DFT results

Calculations on KLiCdS$_{2}$ (space group P3m1) with DFT (r2SCAN) yield an incompressibility of 37 GPa.
Calculations on Mn$_{3}$RhS$_{6}$ (space group R$\bar{3}$) with DFT (r2SCAN) yield an incompressibility of 66 GPa.
With DFT (r2SCAN), we obtain for Ca$_{5}$Pt$_{2}$Ge (space group I4/mcm) an incompressibility of 46 GPa.
With DFT (r2SCAN), we obtain for LaCu$_{2}$Zn (space group P6$_{3}$/mmc) an incompressibility of 76 GPa.
Calculations on Y$_{6}$MnSn$_{2}$ (space group P$\bar{6}$2m) with DFT (r2SCAN) yield an incompressibility of 57 GPa.
With DFT (r2SCAN), we obtain for YbB4 (space group P4/mbm) an incompressibility of 164 GPa.
Calculations on Pd$_{9}$AuZn$_{2}$ (space group P4/mmm) with DFT (r2SCAN) yield an incompressibility of 173 GPa.
With DFT (r2SCAN), we obtain for ZrTi$_{4}$Ir (space group C2/m) an incompressibility of 135 GPa.
With DFT (r2SCAN), we obtain for LiCaAs (space group Pnma) an incompressibility of 46 GPa.
With DFT (r2SCAN), we obtain for Ba$_{3}$Ga$_{2}$N$_{4}$ (space group Pnna) an incompressibility of 80 GPa.
With r²SCAN+rVV10, we obtain for CaGa$_{2}$Bi$_{2}$ (space group R$\bar{3}$m) an incompressibility of 43 GPa.
Calculations on Mg$_{2}$Ag (space group I4/mmm) with DFT (r2SCAN) yield an incompressibility of 55 GPa.
Calculations on La$_{2}$FeCo$_{3}$ (space group Cmcm) with DFT (r2SCAN) yield an incompressibility of 68 GPa.
With DFT (r2SCAN), we obtain for NaAl(CO3)(OH)2 (space group Imma) an incompressibility of 61 GPa.
Calculations on La2InSb (space group Cmcm) with r²SCAN+rVV10 yield an incompressibility of 52 GPa.
With DFT (r2SCAN), we obtain for B2Co2Ho (space group I4/mmm) an incompressibility of 157 GPa.
With r²SCAN+rVV10, we obtain for Mn$_{2}$CrS$_{6}$ (space group C2/m) an incompressibility of 42 GPa.
With r²SCAN+rVV10, we obtain for Sr2(CN2)I2 (space group C2/m) an incompressibility of 17 GPa.
With DFT (r2SCAN), we obtain for BaMg$_{2}$Zn$_{2}$Sn$_{2}$ (space group R$\bar{3}$m) an incompressibility of 42 GPa.
With DFT (r2SCAN), we obtain for RhCuGa2 (space group Cmme) an incompressibility of 168 GPa.
Calculations on Sc$_{3}$MoC$_{3}$ (space group Cmcm) with DFT (r2SCAN) yield an incompressibility of 134 GPa.
With DFT (r2SCAN), we obtain for La3NiIn11 (space group P4/mmm) an incompressibility of 60 GPa.
Calculations on Mg2InSbO6 (space group R3) with DFT (r2SCAN) yield an incompressibility of 167 GPa.
With DFT (r2SCAN), we obtain for Dy4FeGa12 (space group Im-3m) an incompressibility of 84 GPa.
With r²SCAN+rVV10, we obtain for C$_{9}$H$_{9}$BrN$_{2}$O$_{4}$ (space group P$\bar{1}$) an incompressibility of 14 GPa.
With DFT (r2SCAN), we obtain for BNi2Zn (space group C2/m) an incompressibility of 193 GPa.
Calculations on C$_{14}$H$_{20}$FNOS (space group P2$_{1}$) with r²SCAN+rVV10 yield an incompressibility of 11 GPa.
With DFT (r2SCAN), we obtain for ZrCo$_{4}$Ge$_{2}$ (space group P4$_{2}$/mnm) an incompressibility of 172 GPa.
Calculations on SrMg2RhGa (space group P4/mmm) with DFT (r2SCAN) yield an incompressibility of 57 GPa.
Calculations on wurtzite-derived Zn$_{3}$MoN$_{4}$ with DFT (r2SCAN) yield an incompressibility of 160 GPa.
Calculations on Sr$_{3}$Ca$_{2}$Ag$_{4}$ (space group C2/m) with DFT (r2SCAN) yield an incompressibility of 26 GPa.
With DFT (r2SCAN), we obtain for Sc$_{7}$Sn$_{3}$C$_{2}$ (space group Cmmm) an incompressibility of 90 GPa.